HISS predicts that tetragonal Mn2FeRuNi2Ga2 (No. 115) (remark: doubtful) has an energy of mixing from MnRuNiGa and MnFeNiGa in the F-43m structure of -117.5 meV/atom.